Calculated properties

Crystal	Method	Remark	Energy barrier measured from the isolated adsorbed reactants [eV]
elementary step cyclo[CCHCH(O)CHCHCH]* + O* -> cyclo[CCCH(O)CHCHCH]* + OH* on the Mo(110) surface	rev-vdW-DF2	this method missed its lab check	1.92
elementary step cyclo[C(CHC)CH(O)CHCCHCH]* + O* -> cyclo[C(CHC)CH(O)CHCCCH]* + OH* on the Ru(10-11) surface	optB88-vdW//rev-vdW-DF2	the same calculation in rev-vdW-DF2 missed its lab check	1.97